r2SCAN meta-GGA gives V_Ga^{×} (site 1 of 5) in AlGa5As2Sb4 [Pm, no. 6] (periodic cell with 24 atoms) a calculated gap between the highest occupied and lowest unoccupied levels of 0.000 eV. HSE06 hybrid DFT gives Nb substituting for Cd in Cu2CdSiSe4 [Pmn21] (1 in 4) a substitution energy E_sub of 2.03 eV. DFT-LDA predicts that Lu2C3N6 [R32, no. 155] (remark: doubtful: it includes the strain energy of another functional's geometry) has a formation energy of -0.90 eV atom⁻¹. DFT (PBEsol) gives O_N (site 1 of 3) in Nb6TaC2N5 [P-6m2, no. 187] (with 20% oxygen) a DOS near EF (about ±0.4 eV) of 0.255 states/eV per atom. r2SCAN meta-GGA predicts that Hf_Ti in titanium rhodium arsenide TiRhAs [Pnma, no. 62] (1 in every 8 substituted) (remark: doubtful: the average over energy may be far from the value at the Fermi level itself, and can even change the other way) has a DOS near EF (about ±0.4 eV) of 0.389 states/eV per atom. TM predicts that a neutral Ag vacancy in SrAg6F8 [R-3] (30-atom cell) has a net magnetic moment of the simulation cell (spin only) of 1 μB and a maximum site-projected spin moment of 0.172 μB. PET-OMat-S (machine-learned potential) gives a neutral Co vacancy (site 4 of 4) in TiTaCo4Pt2 [Pmm2] (32-atom cell, from the pure elements) a formation energy of 1.44 eV. SCAN predicts that Sc_Ti in intermetallic TiMoMn4 [F-43m, no. 216] (1 in every 4 substituted) has a DOS near EF (about ±0.4 eV) of 1.341 states/eV per atom. HSE06 hybrid DFT predicts that intermetallic Pt2NiCu3 [C2/m, no. 12] (remark: doubtful: it includes the strain energy of another functional's geometry) has a formation energy of -0.14 eV atom⁻¹. r2SCAN meta-GGA gives the (001) facet of lithium ruthenium oxide LiRuO3 [P21/m, no. 11] (21.3-Å-thick slab) a mean nearest-neighbour (NN) spacing of 1.871 Å, a slab thickness between the outermost nuclei of 20.73 Å and a separation of the closest pair of atoms of 1.783 Å. DFT-LDA predicts that intermetallic Mg10Ag12CdPb [C2/m, no. 12] (remark: doubtful: it includes the strain energy of another functional's geometry) has a ΔE_mix vs. Immm Mg5Ag6Pb and Immm Mg5Ag6Cd of 0.143 meV atom⁻¹. DFT (PBEsol) predicts that Nb_Ga^{×} in niobium gallium nitride Nb2GaN [P63/mmc, no. 194] (periodic cell with 32 atoms) has an average outward movement of the atoms coordinating the defect site of 0.024 Å and a maximum atomic displacement in the host lattice of 0.093 Å.